First-principles data

We ran N12-SX on the Cd2RaP2(11-20) surface (space group No. 164) (8.8 Å film) and found that its ionization potential is 3.89 eV.
When CoRh5 (space group No. 164) is calculated with HSE, the calculated bandgap is 0.00 eV.
We ran HSE on substitutional C on the N site (site 3 of 6) in AlIn3Sc4N8 (space group No. 25) (1 in 16) and found that its calculated maximum gap around the Fermi energy is 1.046 eV and its calculated HOMO-LUMO gap is 0.000 eV.
When the (11-20) surface of PtAgCu5Al (space group R3m) (10.4 Å film) is calculated with r²SCAN, the average nearest-neighbor distance is 2.492 Å, the slab thickness between the outermost nuclei is 8.711 Å and the shortest interatomic distance is 2.398 Å.